| Crystal | Symmetry | Theory | Result | experiment |
|---|---|---|---|---|
| europium yttrium sulfide EuY2S3 | #164 | r²SCAN | magnetisation μ_0M 0.61 T; spin polarization ratio at the Fermi level 11 % | - |
| K3Pu3SbS8 | R-3m | r2SCAN+rVV10 | magnetisation μ_0M 0.39 T; spin polarization ratio at the Fermi level 100 % | - |
| indium titanium iodide InTi2I6 | #5 | r2SCAN+U+rVV10 | magnetisation μ_0M 0.10 T | - |
| NbS2 | P63mc | r2SCAN+rVV10 | magnetisation μ_0M 0.16 T; spin polarization ratio at the Fermi level -73 % | - |
| intermetallic SrCaNi4 | #216 | r²SCAN | magnetisation μ_0M 0.080 T; spin polarization ratio at the Fermi level -9 % | - |
| MnFeCl6 | C2/m | r2SCAN+U+rVV10 | magnetisation μ_0M 0.065 T | - |
| intermetallic Sc3Fe7Al2 | #166 | r²SCAN | magnetisation μ_0M 0.83 T; spin polarization ratio at the Fermi level -29 % | - |
| rubidium vanadium chloride Rb2VCl6 | #71 | r2SCAN+U+rVV10 | magnetisation μ_0M 0.050 T | - |
| barium strontium chromium oxide BaSr2Cr2O8 | #5 | r2SCAN+U | magnetisation μ_0M 0.13 T | - |
| La2Co5B4 | Fmmm | r²SCAN | magnetisation μ_0M 0.054 T; spin polarization ratio at the Fermi level 42 % | - |
| francium tungsten fluoride Fr3WF7 | #127 | r2SCAN+U | magnetisation μ_0M 0.095 T | - |
| sodium thallium plutonium chloride NaTl2PuCl6 | #14 | r2SCAN+U | magnetisation μ_0M 0.20 T | - |
| potassium plutonium oxide K6PuO6 | #148 | r²SCAN | magnetisation μ_0M 0.096 T | - |
| intermetallic CaY3Zn2 | #123 | r²SCAN | magnetisation μ_0M 0.082 T; spin polarization ratio at the Fermi level 22 % | - |
| intermetallic Y5ScZn4 | #47 | r²SCAN | magnetisation μ_0M 0.024 T; spin polarization ratio at the Fermi level 6 % | - |
| EuNiAtO6 | #149 | r2SCAN+U | magnetisation μ_0M 0.77 T | - |
| calcium silver copper fluoride CaAg2CuF6 | #14 | r2SCAN+U | magnetisation μ_0M 0.085 T | - |
| L10 FeNi | P4/mmm | r²SCAN | magnetisation μ_0M 1.84 T; spin polarization ratio at the Fermi level -55 % | FeNi (Fm-3m): saturation magnetisation = 1.6 T (300 K, saturation flux density, quasi-static) |
| Hf3TaFe8 | R3m | r²SCAN | magnetisation μ_0M 1.01 T; spin polarization ratio at the Fermi level -7 % | - |
| iron selenide Fe3Se8 | #148 | r²SCAN | magnetisation μ_0M 0.15 T; spin polarization ratio at the Fermi level 26 % | - |
| silver neptunium oxide AgNp4O12 | #2 | r²SCAN | magnetisation μ_0M 0.042 T | - |
| C6H18O6P3RuS6 | #15 | r2SCAN+rVV10 | magnetisation μ_0M 0.025 T | - |
| copper cobalt manganese selenide CuCoMnSe3 | #11 | r2SCAN+rVV10 | magnetisation μ_0M 0.13 T; spin polarization ratio at the Fermi level 55 % | - |
| scandium palladium telluride Sc6PdTe2 | #189 | r²SCAN | magnetisation μ_0M 0.023 T; spin polarization ratio at the Fermi level -14 % | - |
| La2NiIrO6 | P21/c | r2SCAN+U | magnetisation μ_0M 0.094 T | - |
| LiCr2VO6 | R3 | r2SCAN+U | magnetisation μ_0M 0.73 T | - |
| manganese palladium boride Mn2Pd6B | #225 | r²SCAN | magnetisation μ_0M 0.85 T; spin polarization ratio at the Fermi level 49 % | - |
| FePd6Cu5 | Cmmm | r²SCAN | magnetisation μ_0M 0.32 T; spin polarization ratio at the Fermi level -38 % | - |
| strontium chromium fluoride Sr2CrF6 | #136 | r2SCAN+U | magnetisation μ_0M 0.31 T | - |
| sodium lithium uranium chloride NaLiUCl6 | #163 | r2SCAN+U | magnetisation μ_0M 0.098 T | - |
| scandium cobalt copper silicide ScCoCuSi2 | #119 | r²SCAN | magnetisation μ_0M 0.22 T; spin polarization ratio at the Fermi level 0.0 % | - |
| cerium protactinium uranium nitride Ce4Pa3UN8 | #166 | r²SCAN | magnetisation μ_0M 0.035 T; spin polarization ratio at the Fermi level -6 % | - |